Relaxed structures from a DFT study of F on O's site next to Si on Hf's site in HfSiO4 (I41/amd)

They can include metastable forms and reference structures, such as a clean host or a free molecule. Learned potentials proposed many of the starting structures, and made any amorphous part.

A periodic cell (FHf29O119Si31, charge -1), relaxed in DD-r2SCAN (26.9% exact exchange):
180
Lattice="9.8282 3.2761 8.9057 3.2761 -9.8282 -8.9057 -3.2761 9.8282 -8.9057" pbc="T T T"
O -0.017 1.202 -15.896
O 1.201 -3.279 -14.411
O 1.211 -0.056 -13.788
Hf 3.264 0.003 -13.358
Si -0.008 3.213 -13.354
O 3.283 -2.066 -12.94
O 3.266 2.081 -12.937
O 0.018 1.934 -12.385
O -0.058 4.327 -12.244
Si 3.277 -3.274 -11.873
Si 3.271 3.288 -11.871
O 2.071 -0.014 -11.458
O 4.481 0.005 -11.459
O -2.126 6.706 -11.535
O 2.065 -3.277 -10.809
O 4.483 -3.275 -10.802
O 2.086 3.271 -10.785
O 4.49 3.286 -10.815
Si 3.285 -6.547 -10.385
Si 3.275 -0.005 -10.392
Hf 6.544 3.277 -10.384
Hf -0.002 3.358 -10.424
O 6.537 -1.205 -9.969
O -0.005 1.213 -9.999
O 6.536 1.207 -9.97
O -0.006 5.218 -9.717
O 3.263 -7.749 -9.312
O 3.282 -5.338 -9.322
O 3.278 -1.212 -9.329
O 3.291 1.196 -9.318
O 3.325 5.334 -9.3
Hf 3.271 -9.815 -8.895
Hf 3.27 -3.277 -8.899
Si 6.55 0.001 -8.9
Hf 3.264 3.254 -8.896
Si 0.004 6.557 -8.889
O 1.195 -3.273 -8.505
O 5.351 -3.279 -8.473
O 5.342 3.272 -8.489
O 7.753 3.272 -8.485
O 1.243 3.207 -8.443
O 1.199 0.011 -7.851
O 5.346 -6.543 -7.837
O 5.347 -0.011 -7.822
O 7.767 0.014 -7.849
O -1.202 6.57 -7.782
O 1.225 6.578 -7.8
Hf 3.275 -6.549 -7.408
Si 6.59 -3.275 -7.443
Hf 3.264 -0.011 -7.423
Si 0.005 3.269 -7.427
Si 6.545 3.269 -7.418
Hf 3.264 6.55 -7.385
O 3.227 -4.482 -7.007
O 3.243 -2.07 -7.035
O 3.315 2.057 -6.99
O 9.825 2.064 -7.016
O 3.282 4.48 -6.993
O 6.654 -4.494 -6.39
O 6.662 -2.058 -6.391
O 6.535 2.059 -6.352
O 0.011 4.482 -6.356
O 6.549 4.478 -6.353
O -0.001 2.075 -6.332
O 0.009 8.637 -6.349
Hf 6.541 -6.552 -5.937
Si 3.328 -3.267 -5.942
Hf 6.544 -0.008 -5.936
Si 3.288 3.271 -5.932
Si 9.822 3.258 -5.934
Hf -0.002 6.558 -5.944
Hf 6.567 6.55 -5.94
O 2.049 0.042 -5.552
O 4.478 -6.553 -5.535
O 4.461 -0.063 -5.494
O 8.612 -0.004 -5.519
O 2.075 6.55 -5.503
O 8.621 6.517 -5.543
O 4.49 6.562 -5.51
O 4.66 -3.251 -5.097
O 8.648 -3.27 -4.875
O 2.101 -3.178 -4.872
O 8.606 3.219 -4.882
O 2.079 3.274 -4.867
O 4.492 3.287 -4.863
O 2.065 9.837 -4.866
Hf 6.577 -3.284 -4.533
Si 3.226 0.016 -4.454
Si 9.817 -0.008 -4.45
Hf 0.015 3.284 -4.461
Hf 6.556 3.269 -4.448
Si 3.283 6.554 -4.441
O 6.543 -5.324 -4.028
O 6.54 -1.243 -4.022
O -0.005 1.222 -4.028
O 6.529 1.184 -4.038
O 0.003 5.346 -4.033
O 6.557 5.351 -4.046
O 6.577 7.777 -4.038
O 9.831 -5.343 -3.387
O 3.036 -1.162 -3.365
O 9.823 -1.217 -3.384
O 3.294 1.228 -3.403
O 9.814 1.187 -3.372
O 3.281 5.346 -3.377
O 3.272 7.765 -3.381
Si 2.886 -3.002 -3.126
Hf 9.864 -3.277 -2.981
Si 6.53 -0.022 -2.966
Hf 3.28 3.271 -2.962
Hf 9.825 3.261 -2.96
Si 6.559 6.559 -2.977
Hf 3.264 9.831 -2.964
O 7.815 -3.281 -2.552
O 11.909 -3.271 -2.55
O 5.344 3.275 -2.552
O 7.748 3.262 -2.557
F 5.485 -3.307 -2.453
O 1.214 3.281 -2.547
O 5.324 9.823 -2.549
O 1.17 0.035 -1.875
O 5.32 -0.036 -1.903
O 7.741 -0.008 -1.901
O 7.739 6.514 -1.885
O 5.338 6.568 -1.928
Hf 3.243 -0.028 -1.455
Hf 9.819 0.003 -1.486
Si 6.549 3.274 -1.484
Hf 3.281 6.552 -1.486
Si 6.545 9.862 -1.498
Si 6.704 -3.285 -1.42
O 9.835 -4.483 -1.063
O 9.832 -2.069 -1.067
O 3.27 2.073 -1.076
O 9.814 2.064 -1.053
O 3.282 4.486 -1.061
O 3.233 -1.944 -0.856
O 6.6 8.638 -0.453
O 6.589 -2.065 -0.405
O 6.555 2.065 -0.42
O 6.533 4.477 -0.415
O 6.548 11.051 -0.418
Si 9.833 -3.274 0.003
Hf 6.537 0.011 0.005
Si 3.276 3.271 -0.001
Si 9.819 3.301 -0.014
Hf 6.578 6.553 -0.019
O 8.61 -0.006 0.416
O 4.493 0.068 0.447
O 4.498 6.559 0.374
O 2.049 0.082 0.451
O 8.601 6.483 0.453
O 8.623 -3.271 1.071
O 11.036 -3.272 1.068
O 4.483 3.251 1.066
O 8.614 3.294 1.064
Si 3.273 0.021 1.494
Si 9.824 0.006 1.474
Hf 6.544 3.284 1.484
Hf 6.572 9.832 1.48
O 6.546 -1.201 1.906
O 6.563 1.216 1.906
O 6.539 5.343 1.899
O 6.559 7.763 1.884
O 9.811 1.216 2.539
O 9.839 -1.196 2.551
O 3.271 1.217 2.578
Si 6.543 0.007 2.97
Hf 9.813 3.296 2.957
Si 6.569 6.557 2.953
O 5.336 3.273 3.391
O 7.748 3.287 3.381
O 7.752 0.001 4.035
O 7.775 6.559 4.026
Hf 9.806 0.02 4.423
Si 6.545 3.277 4.453
O 9.795 2.095 4.85
O 6.551 2.069 5.52
Si 9.811 3.288 5.939
O 8.6 3.278 7.003

A periodic cell (FHf29O119Si31, charge +1), relaxed in r2SCAN:
180
Lattice="9.8719 3.2906 8.956 3.2906 -9.8719 -8.956 -3.2906 9.8719 -8.956" pbc="T T T"
O -0.017 1.241 -15.989
O 1.203 -3.275 -14.503
O 1.197 0.053 -13.837
Hf 3.279 0.015 -13.425
Si -0.022 3.506 -13.421
O 3.28 -2.066 -13.018
O 3.272 2.115 -13.012
O -0.109 4.861 -12.422
O 0.002 2.307 -12.331
Si 3.285 -3.29 -11.959
Hf -0.003 0.072 -11.947
Si 3.275 3.323 -11.93
O -1.905 6.582 -11.639
O 2.076 0.037 -11.532
O 4.513 0.012 -11.526
O 2.071 -3.289 -10.879
O 4.504 -3.293 -10.885
O 4.5 3.3 -10.865
O 2.067 3.352 -10.849
Si 3.292 -6.601 -10.459
Si 3.292 0.014 -10.457
Hf 6.579 3.293 -10.452
Hf -0.002 3.359 -10.377
O 0.003 1.234 -10.052
O 6.6 -1.216 -10.042
O 6.606 1.206 -10.044
O 0.024 5.286 -9.858
O 3.284 -7.809 -9.378
O 3.29 -5.379 -9.397
O 3.288 -1.208 -9.395
O 3.298 1.22 -9.374
O 3.306 5.36 -9.354
Hf 3.29 -3.294 -9.019
Si 0 0.021 -8.967
Si 6.605 -0.004 -8.959
Hf 3.292 3.278 -8.943
Si 0.025 6.58 -8.935
O 5.374 -3.296 -8.571
O 1.213 -3.287 -8.545
O 1.234 3.224 -8.497
O 5.369 3.278 -8.54
O 7.797 3.288 -8.542
O 5.364 -6.603 -7.878
O 1.215 0.008 -7.885
O 5.385 0.007 -7.881
O 7.825 -0.006 -7.894
O -1.192 6.58 -7.829
O 1.237 6.582 -7.828
Hf 3.289 -6.587 -7.476
Si 6.584 -3.289 -7.497
Hf 3.293 -0.004 -7.475
Si 6.584 3.286 -7.464
Si 0.007 3.271 -7.441
Hf 3.28 6.571 -7.417
O 3.331 -4.508 -7.114
O 3.337 -2.08 -7.114
O 3.315 2.04 -7.029
O 9.862 2.093 -7.044
O 3.297 4.477 -7.022
O 6.564 -4.489 -6.396
O 6.567 -2.085 -6.4
O 0 2.062 -6.358
O 6.587 2.072 -6.383
O 0.012 4.488 -6.372
O 6.577 4.499 -6.385
O -0.013 8.677 -6.37
Si 3.344 -3.294 -6.081
Hf 6.567 -6.579 -5.965
Hf 6.577 0.006 -5.974
Si 3.297 3.253 -5.956
Si 9.862 3.314 -5.968
Hf -0.001 6.583 -5.971
Hf 6.579 6.574 -5.979
O 2.071 -0.123 -5.558
O 8.65 6.696 -5.556
O 4.494 -6.443 -5.532
O 4.498 -0.136 -5.535
O 8.641 0 -5.55
O 2.081 6.568 -5.526
O 4.508 6.57 -5.542
O 2.027 -3.293 -5.06
O 8.651 -3.272 -4.914
O 2.087 3.223 -4.875
O 4.505 3.234 -4.872
O 8.654 3.334 -4.882
O 2.056 9.877 -4.881
O 4.403 -3.292 -4.838
Hf 6.616 -3.286 -4.55
Si 3.272 -0.218 -4.467
Si 9.857 0.03 -4.475
Hf 0.002 3.278 -4.477
Hf 6.58 3.286 -4.468
Si 3.298 6.551 -4.458
O 0.001 1.19 -4.062
O 6.559 1.189 -4.067
O -0.004 5.359 -4.064
O 6.588 5.374 -4.067
O 6.589 7.81 -4.073
O 6.549 -5.313 -4.035
O 6.542 -1.257 -4.042
Si 2.852 -3.291 -3.584
O 3.183 -1.573 -3.467
O 9.864 -5.359 -3.403
O 9.857 -1.192 -3.4
O 3.291 0.979 -3.374
O 9.86 1.256 -3.405
O 3.301 5.323 -3.395
O 3.306 7.777 -3.392
Hf 9.885 -3.277 -2.987
Si 6.555 -0.02 -2.983
Hf 3.292 3.212 -2.985
Si 6.592 6.591 -2.992
Hf 3.294 9.865 -2.962
O 7.762 -3.289 -2.598
O 11.946 -3.303 -2.577
O 1.216 3.255 -2.576
O 5.367 3.267 -2.57
O 7.794 3.31 -2.573
O 5.482 9.87 -2.593
F 5.372 -3.293 -2.441
O 5.347 -0.054 -1.898
O 1.212 -0.037 -1.907
O 7.778 0.004 -1.921
O 5.376 6.583 -1.917
O 7.803 6.608 -1.911
Hf 9.856 0.026 -1.511
Si 6.581 3.294 -1.492
Hf 3.301 6.555 -1.506
Si 6.729 9.872 -1.543
Si 6.661 -3.291 -1.431
Hf 3.275 -0.071 -1.42
O 9.859 -4.497 -1.084
O 9.858 -2.072 -1.086
O 3.29 2.055 -1.091
O 9.873 2.1 -1.092
O 3.287 4.48 -1.084
O 3.307 -1.997 -0.903
O 6.695 8.663 -0.465
O 6.689 11.081 -0.458
O 6.593 -2.069 -0.405
O 6.583 2.079 -0.418
O 6.575 4.511 -0.421
Si 9.866 -3.285 -0.003
Hf 6.565 0.014 0.001
Si 3.288 3.267 -0.005
Hf 6.598 6.588 -0.014
O 8.644 0.011 0.383
O 8.656 6.523 0.45
O 4.517 6.583 0.403
O 2.058 0.063 0.452
O 4.507 0.063 0.459
O 8.652 -3.297 1.075
O 11.084 -3.288 1.071
O 4.498 3.285 1.079
O 8.656 3.309 1.068
Si 3.279 0.022 1.517
Si 9.85 0 1.46
Hf 6.577 3.301 1.492
Hf 6.62 9.881 1.485
O 6.571 -1.213 1.916
O 6.578 1.223 1.918
O 6.571 5.371 1.91
O 6.583 7.806 1.89
O 9.815 -1.213 2.542
O 9.816 1.208 2.546
O 3.273 1.232 2.601
Si 6.536 0.003 2.981
Hf 9.864 3.287 2.981
Si 6.588 6.594 2.97
O 5.35 3.31 3.412
O 7.786 3.286 3.401
O 7.749 -0.007 4.072
O 7.786 6.592 4.063
Hf 9.754 -0.005 4.405
Si 6.573 3.294 4.48
O 9.872 2.049 4.886
O 6.584 2.074 5.554
Si 9.872 3.267 5.969
O 8.655 3.277 7.043
Hf 9.872 3.285 8.949

A periodic cell (FHf29O119Si31, net moment 1 μB), relaxed in r2SCAN:
180
Lattice="9.8719 3.2906 8.956 3.2906 -9.8719 -8.956 -3.2906 9.8719 -8.956" pbc="T T T"
O -0.01 1.218 -15.995
O 1.211 -3.287 -14.501
O 1.211 -0.013 -13.855
Hf 3.274 0.005 -13.429
Si -0.014 3.313 -13.417
O 3.295 -2.073 -13.015
O 3.284 2.092 -13.016
O 0.013 2.044 -12.403
O -0.074 4.486 -12.326
Si 3.292 -3.29 -11.943
Hf -0.005 0.023 -11.935
Si 3.288 3.305 -11.939
O -2.07 6.694 -11.584
O 2.077 -0.003 -11.525
O 4.504 0.002 -11.521
O 2.076 -3.292 -10.868
O 4.505 -3.291 -10.862
O 2.089 3.298 -10.853
O 4.511 3.296 -10.873
Hf -0.003 3.373 -10.481
Si 3.296 -6.578 -10.443
Si 3.288 -0.004 -10.449
Hf 6.575 3.293 -10.446
O -0.004 1.226 -10.053
O 6.581 -1.213 -10.033
O 6.581 1.211 -10.034
O -0.007 5.26 -9.829
O 3.285 -7.792 -9.368
O 3.295 -5.363 -9.368
O 3.29 -1.219 -9.374
O 3.302 1.205 -9.369
O 3.323 5.357 -9.355
Hf 3.289 -3.293 -8.958
Si -0.007 0.025 -8.969
Si 6.587 -0.001 -8.951
Hf 3.279 3.27 -8.951
Si 0.004 6.583 -8.96
O 1.211 -3.288 -8.551
O 5.372 -3.292 -8.528
O 1.245 3.234 -8.507
O 5.365 3.282 -8.541
O 7.791 3.29 -8.537
O 5.365 -6.576 -7.876
O 1.208 0.01 -7.888
O 5.374 -0.009 -7.869
O 7.812 0.009 -7.891
O 1.228 6.623 -7.864
O -1.206 6.615 -7.844
Si 6.615 -3.289 -7.488
Hf 3.284 -0.009 -7.47
Si 0.007 3.285 -7.472
Si 6.575 3.283 -7.463
Hf 3.29 -6.58 -7.447
Hf 3.279 6.576 -7.431
O 3.272 -2.079 -7.056
O 9.866 2.08 -7.051
O 3.264 -4.501 -7.033
O 3.32 2.056 -7.034
O 3.296 4.496 -7.032
O 6.65 -4.506 -6.414
O 6.664 -2.069 -6.418
O 0.001 2.082 -6.372
O 6.574 2.068 -6.386
O 0.013 4.506 -6.394
O 6.574 4.499 -6.388
O 0.001 8.673 -6.374
Hf 6.568 -6.58 -5.968
Si 3.379 -3.284 -5.972
Hf 6.584 -0.004 -5.97
Si 3.3 3.275 -5.965
Si 9.865 3.289 -5.967
Hf -0.001 6.587 -5.981
Hf 6.592 6.571 -5.977
O 4.497 -6.55 -5.554
O 2.06 0.003 -5.572
O 8.653 0.001 -5.552
O 8.655 6.577 -5.568
O 4.495 -0.069 -5.529
O 2.081 6.575 -5.543
O 4.51 6.59 -5.544
O 4.639 -3.251 -5.002
O 8.687 -3.28 -4.906
O 2.086 3.264 -4.887
O 4.508 3.273 -4.883
O 8.646 3.275 -4.899
O 2.065 9.879 -4.885
O 2.144 -3.219 -4.85
Hf 6.623 -3.295 -4.554
Si 3.256 -0.029 -4.487
Si 9.866 0.007 -4.474
Hf 0.012 3.296 -4.484
Hf 6.583 3.284 -4.473
Si 3.295 6.574 -4.468
O -0.005 1.216 -4.06
O 6.565 1.194 -4.063
O 0.006 5.366 -4.061
O 6.579 5.375 -4.074
O 6.602 7.818 -4.061
O 6.571 -5.338 -4.049
O 6.574 -1.247 -4.047
O 9.875 -5.363 -3.404
O 3.115 -1.286 -3.421
O 9.867 -1.212 -3.401
O 3.297 1.154 -3.389
O 9.863 1.217 -3.395
O 3.292 5.355 -3.399
O 3.289 7.796 -3.4
Si 2.794 -2.981 -3.238
Hf 9.899 -3.286 -2.994
Si 6.565 -0.019 -2.984
Hf 3.292 3.266 -2.981
Si 6.584 6.588 -2.995
Hf 3.273 9.871 -2.972
O 7.809 -3.297 -2.585
O 11.954 -3.285 -2.566
O 1.219 3.286 -2.565
O 5.362 3.281 -2.568
O 7.785 3.287 -2.574
O 5.388 9.87 -2.585
F 5.434 -3.298 -2.446
O 1.2 0.003 -1.901
O 5.344 -0.045 -1.914
O 7.78 -0.001 -1.907
O 5.359 6.593 -1.934
O 7.778 6.555 -1.902
Hf 9.867 0.014 -1.501
Si 6.576 3.288 -1.493
Hf 3.296 6.574 -1.498
Si 6.592 9.898 -1.5
Si 6.698 -3.296 -1.433
Hf 3.272 -0.032 -1.446
O 9.868 -4.5 -1.076
O 9.865 -2.072 -1.079
O 3.285 2.071 -1.077
O 9.862 2.081 -1.069
O 3.291 4.499 -1.076
O 3.244 -2.021 -0.993
O 6.637 8.669 -0.455
O 6.615 -2.07 -0.408
O 6.579 2.071 -0.42
O 6.564 4.499 -0.416
O 6.594 11.101 -0.427
Hf 13.156 -6.568 0.007
Si 9.871 -3.284 0
Hf 6.574 0.01 0.003
Si 3.288 3.284 0
Hf 6.608 6.578 -0.019
O 2.064 0.044 0.44
O 4.505 0.028 0.436
O 8.65 0.001 0.418
O 8.645 6.524 0.441
O 4.521 6.583 0.38
O 8.658 -3.283 1.081
O 11.085 -3.286 1.074
O 4.503 3.275 1.075
O 8.653 3.302 1.074
Si 3.285 0.013 1.507
Si 9.873 0.005 1.478
Hf 6.573 3.3 1.492
Hf 6.606 9.879 1.495
O 6.572 -1.211 1.914
O 6.576 1.22 1.912
O 6.578 5.367 1.908
O 6.594 7.802 1.891
O 9.886 -1.2 2.572
O 3.285 1.226 2.584
O 9.868 1.213 2.566
Si 6.552 0.005 2.982
Hf 9.856 3.311 2.973
Si 6.606 6.59 2.969
O 5.358 3.294 3.407
O 7.788 3.29 3.401
O 7.773 0 4.057
O 7.812 6.59 4.055
Hf 9.794 0.005 4.429
Si 6.575 3.291 4.479
O 9.861 2.078 4.886
O 6.583 2.073 5.554
Si 9.861 3.293 5.971
O 8.647 3.291 7.045

A periodic cell (FHf29O119Si31, charge -1), relaxed in r2SCAN:
180
Lattice="9.8719 3.2906 8.956 3.2906 -9.8719 -8.956 -3.2906 9.8719 -8.956" pbc="T T T"
O -0.017 1.21 -15.987
O 1.209 -3.293 -14.495
O 1.218 -0.056 -13.864
Hf 3.278 0.003 -13.433
Si -0.007 3.231 -13.428
O 3.298 -2.074 -13.015
O 3.279 2.088 -13.012
O 0.018 1.942 -12.453
O -0.056 4.354 -12.309
Si 3.292 -3.288 -11.94
Si 3.285 3.303 -11.938
O -2.139 6.727 -11.601
O 2.078 -0.014 -11.525
O 4.502 0.006 -11.526
O 2.073 -3.291 -10.868
O 4.505 -3.29 -10.861
O 4.512 3.301 -10.875
O 2.093 3.285 -10.844
Si 3.289 -0.004 -10.45
Hf -0.002 3.374 -10.482
Si 3.299 -6.576 -10.443
Hf 6.574 3.291 -10.443
O -0.005 1.221 -10.057
O 6.564 -1.213 -10.028
O 6.563 1.215 -10.028
O -0.005 5.242 -9.781
O 3.277 -7.785 -9.363
O 3.296 -5.36 -9.373
O 3.292 -1.219 -9.379
O 3.306 1.204 -9.369
O 3.337 5.355 -9.351
Si -0.009 0.026 -8.97
Si 6.578 0.001 -8.951
Hf 3.286 -9.859 -8.945
Hf 3.286 -3.291 -8.95
Hf 3.278 3.268 -8.946
Si 0.004 6.585 -8.94
O 1.204 -3.288 -8.553
O 5.373 -3.293 -8.524
O 1.251 3.222 -8.492
O 5.364 3.287 -8.539
O 7.79 3.287 -8.535
O 5.368 -6.573 -7.879
O 1.207 0.012 -7.893
O 5.369 -0.011 -7.864
O 7.804 0.014 -7.892
O -1.21 6.598 -7.827
O 1.232 6.605 -7.844
Si 6.619 -3.29 -7.486
Hf 3.279 -0.011 -7.464
Si 0.005 3.284 -7.468
Si 6.575 3.284 -7.46
Hf 3.29 -6.578 -7.449
Hf 3.279 6.579 -7.427
O 3.261 -2.077 -7.075
O 9.869 2.071 -7.057
O 3.245 -4.504 -7.049
O 3.33 2.065 -7.031
O 3.297 4.503 -7.035
O 6.683 -4.515 -6.425
O 6.689 -2.065 -6.425
O 0 2.082 -6.366
O 6.564 2.067 -6.387
O 0.01 4.504 -6.39
O 6.579 4.5 -6.387
O 0.009 8.672 -6.384
Hf 6.57 -6.582 -5.971
Si 3.343 -3.283 -5.975
Hf 6.573 -0.007 -5.97
Si 3.303 3.286 -5.965
Si 9.866 3.273 -5.968
Hf -0.002 6.587 -5.977
Hf 6.596 6.579 -5.974
O 4.5 -6.579 -5.567
O 2.057 0.039 -5.584
O 8.648 -0.003 -5.552
O 8.658 6.551 -5.575
O 4.485 -0.061 -5.529
O 2.082 6.579 -5.537
O 4.512 6.591 -5.543
O 4.679 -3.268 -5.114
O 8.684 -3.285 -4.902
O 2.104 -3.199 -4.904
O 8.642 3.234 -4.908
O 2.085 3.29 -4.894
O 4.515 3.304 -4.889
O 2.071 9.881 -4.892
Hf 6.605 -3.298 -4.56
Si 3.243 0.017 -4.478
Si 9.861 -0.008 -4.476
Hf 0.015 3.298 -4.486
Hf 6.585 3.284 -4.474
Si 3.297 6.583 -4.466
O 6.571 -5.344 -4.052
O -0.004 1.229 -4.053
O 6.559 1.191 -4.063
O 0.003 5.368 -4.058
O 6.587 5.372 -4.071
O 6.605 7.813 -4.063
O 6.569 -1.251 -4.047
O 9.875 -5.364 -3.405
O 3.061 -1.166 -3.379
O 9.867 -1.224 -3.402
O 3.31 1.241 -3.423
O 9.858 1.195 -3.39
O 3.295 5.368 -3.395
O 3.286 7.802 -3.399
Si 2.903 -3.029 -3.138
Hf 9.907 -3.291 -2.997
Si 6.56 -0.022 -2.983
Hf 3.295 3.286 -2.979
Hf 9.869 3.276 -2.976
Si 6.588 6.588 -2.994
Hf 3.277 9.875 -2.981
O 7.85 -3.296 -2.569
O 11.959 -3.285 -2.566
O 1.221 3.296 -2.563
O 5.366 3.291 -2.568
O 7.785 3.277 -2.574
O 5.34 9.866 -2.563
F 5.5 -3.32 -2.465
O 1.179 0.034 -1.884
O 5.343 -0.035 -1.911
O 7.778 -0.009 -1.91
O 7.776 6.544 -1.894
O 5.359 6.597 -1.937
Hf 3.259 -0.03 -1.466
Hf 9.864 0.003 -1.495
Si 6.579 3.289 -1.493
Hf 3.296 6.582 -1.495
Si 6.569 9.904 -1.505
Si 6.733 -3.299 -1.427
O 9.879 -4.505 -1.071
O 9.876 -2.075 -1.075
O 3.285 2.079 -1.084
O 9.858 2.071 -1.061
O 3.297 4.508 -1.068
O 3.251 -1.955 -0.868
O 6.626 8.673 -0.451
O 6.617 -2.072 -0.406
O 6.585 2.073 -0.42
O 6.562 4.499 -0.416
O 6.578 11.101 -0.418
Si 9.876 -3.288 0.003
Hf 6.567 0.012 0.005
Si 3.291 3.285 -0.002
Hf 6.607 6.582 -0.019
O 8.647 -0.005 0.415
O 4.516 0.067 0.448
O 4.521 6.589 0.374
O 2.056 0.08 0.452
O 8.637 6.512 0.454
O 8.66 -3.286 1.079
O 11.087 -3.287 1.076
O 4.506 3.265 1.073
O 8.651 3.31 1.072
Si 3.288 0.02 1.502
Si 9.868 0.006 1.482
Hf 6.574 3.299 1.492
Hf 6.601 9.876 1.489
O 6.576 -1.208 1.915
O 6.593 1.224 1.915
O 6.567 5.365 1.908
O 6.588 7.799 1.894
O 9.88 -1.205 2.566
O 3.285 1.224 2.594
O 9.853 1.224 2.555
Si 6.572 0.007 2.986
Hf 9.857 3.31 2.975
Si 6.598 6.586 2.97
O 5.357 3.287 3.408
O 7.784 3.303 3.398
O 7.788 0.001 4.061
O 7.811 6.587 4.051
Hf 9.849 0.019 4.448
Si 6.574 3.292 4.478
O 9.839 2.101 4.876
O 6.579 2.077 5.553
Si 9.855 3.302 5.973
O 8.637 3.292 7.044
